r2SCAN ΔSCF run on amorphous InGaZnO4 (cooled at 3 K/ps), In atom (with a share of the trapped electrons; neighbours O at 2.27, 2.30, 2.35, 2.44 and 2.51 Å; H at 2.03 Å; nearest metal Ga at 2.73 Å; 1.74 Å from the defect) at an O vacancy holding one H (charge -1; as H on metal; the missing O was bonded to 2 In and 1 Ga; nearest metals Ga at 1.7 Å, In at 1.8 Å, In at 2.2 Å, Ga at 3.3 Å and Zn at 3.5 Å) (remark: not checked against measurements; a learned potential made the glass; it may ionize in a larger cell; metals trap two of the electrons, and in HSE06 such forms are almost never as stable as charge +1; without the cell's charged background, about 0.2 eV higher per unit of positive charge) finished: ΔBE(In 3d) relative to the In mean in the defect-free film = -0.20 eV
r²SCAN run on low quartz (silica), point defect Te_O, net spin 2 μB at charge +2 and 1 μB at charge +1, in a metastable form at charge +1 (remark: the carrier changes its orbital on the way; one vibration describes it poorly; such barriers missed their lab check, and real ones can be far lower) finished: classical activation energy for hole capture at charge +1, from the CC diagram = 0.47 eV
r²SCAN run on Ru at the fcc Cu Σ5 (210)[001] symmetric tilt GB, one solute atom per 0.86 nm² (remark: this method missed its lab check) finished: energy change on moving the solute from a substitutional site in bulk Cu to the most stable segregation site = -0.08 eV
ωB97M-V//ωB97X-D3(BJ) run on gas-phase dissociative electron attachment e⁻ + HfMe(NMe2)2 → HfMe(NMe2)⁻ + NMe2 (remark: not checked against measurements) finished: 0 K thermochemical threshold energy = 3.68 eV
r2SCAN+rVV10 run on amorphous SiOCN with 11% H (modelled as Si40O40N18C10H14), reaction Si-C + H2 → Si-H + H-C of one molecule with one Si-C bond, at one 1.98 Å bond picked for a low product, with the attacked Si bonded to 3 O and 1 C, and the leaving C to 2 H and 2 Si at angles of 101°, 102° and 140° to the bond, with the molecule beside it, before it reacts (remark: the glass is a bond-switching model) finished: q_Bader(attacked Si) = 3.09 e, Bader effective charge of the departing C atom = -1.31 e, AIM charge on the attacking hydrogen atom from the reactant molecule = 0.01 e, QTAIM charge of the transferred H atom = -0.01 e
PBEsol run on aluminum at the coincidence-lattice interface of copper (111) with the nitrogen-terminated (111) face of TiN, one solute atom per 0.66 nm², matched at 4:3 surface cells, rotated by 30°, TiN strained by -2.4% and -2.4% (remark: the same calculation in r2SCAN missed its lab check; an idealized interface, with no sites tried inside the TiN) finished: ΔW_sep per solute atom (Rice-Wang), solute on the TiN fracture surface, negative for embrittlement = -1.01 eV
ωB97X-D3(BJ) run on TS of the ligand exchange SiBr4(g) + AlH(CH3)2(g) → SiHBr3(g) + Al(CH3)2Br(g), singlet path, step 2 of 2 finished: magnitude of the imaginary vibrational frequency = 61 cm-1, internuclear distance R(Si–Al) of the additional bond between the two reactant fragments = 2.95 angstrom, Mayer bond index of the additional Si–Al bond joining the two reactants = 0.15, sum of Hirshfeld charges on the atoms of the first reactant = -0.06 e
r2SCAN-D4//ωB97X-D3(BJ) run on gas-phase dissociation B(tBu)Cl2 → B(tBu)Cl + Cl (remark: not checked against measurements) finished: ΔE_diss(0 K) = 5.08 eV
rev-vdW-DF2 run on SiClF3(ads) → SiF3(ads) + Cl(ads) on Si-terminated CoSi2(111) (remark: not checked against measurements) finished: reaction energy at infinite separation of the adsorbed species = -0.77 eV
HISS run on an O vacancy near the interface of amorphous SiO2 on amorphous InGaZnO4, 5.6 Å into the amorphous SiO2 from interface 1, at a site bonded to 2 Si (remark: one site in one model; one charge is only metastable; not converged with the cell's size; the same calculation in HSE06 missed its lab check) finished: +2/+1 trap level above the valence band edge of amorphous InGaZnO4 = 3.97 eV, +1/0 trap level above the valence band edge of amorphous InGaZnO4 = 4.44 eV
scalar-relativistic r2SCAN run on isolated neutral As–Cs diatomic system, lowest electronic state found, spin-unrestricted finished: difference between the numbers of majority- and minority-spin electrons at 0.3 Å = 2, difference between the numbers of majority- and minority-spin electrons at 0.35 Å = 0.00, difference between the numbers of majority- and minority-spin electrons at 0.4 Å = 2, difference between the numbers of majority- and minority-spin electrons at 0.5 Å = 2, difference between the numbers of majority- and minority-spin electrons at 0.6 Å = 4, difference between the numbers of majority- and minority-spin electrons at 0.7 Å = 4
r2SCAN + spin-orbit coupling run on molybdenum borosilicide [I4/mcm], r2SCAN structure finished: ballistic conductance per unit area across the (001) plane = 0.758 ×10¹⁵ S/m², ballistic conductance per unit area across the (100) plane = 0.653 ×10¹⁵ S/m², ballistic conductance per unit area across the (110) plane = 0.656 ×10¹⁵ S/m², ballistic conductance per unit area across the (101) plane = 0.710 ×10¹⁵ S/m², ballistic conductance per unit area across the (111) plane = 0.693 ×10¹⁵ S/m²
RPBE//rev-vdW-DF2 run on *Si(CH3)2(OC(CH3)(CHC(CH3)(O))) → *acac + *Si(CH3)2 step on iridium (111), acac: acetylacetonate finished: activation energy (Ea) relative to the adsorbed reactant state = 0.68 eV
HSE06 on r2SCAN+rVV10 geometries run on polar Pca2₁ phase of HfO2 with 6.25 cat.% Si, (111) film at +1% biaxial strain, one quasi-random Hf30Si2O64 cell, uniform polarization reversal with the polar and spacer layers swapping roles (remark: not checked against measurements; may be too low, as this method's own top may lie elsewhere) finished: ferroelectric switching barrier = 2.4 meV per formula unit
DD-PBE0 + transition-state theory with r2SCAN prefactors run on H_i defect in amorphous In-Ga oxide, cation ratio In:Ga = 1:2 (remark: a learned potential made the glass; the activation energy is too high, to judge by measurements) finished: std. dev. over samples of the defect's diffusion activation energy, q = +1, 100–400 °C = 0.18 eV
r²SCAN run on 3C-SiC (F-43m) with Ga on 3.12% of the C sites (1.5×10²¹ cm⁻³), periodic array of neutral dopants, at the undoped r2SCAN lattice (remark: not checked against measurements) finished: average linear lattice expansion if the cell were free to relax = 0.849 %, relative change in lattice parameter per unit dopant concentration = 5.61 Å^3, calculated lattice-strain component of ΔEg upon doping = 0.017 eV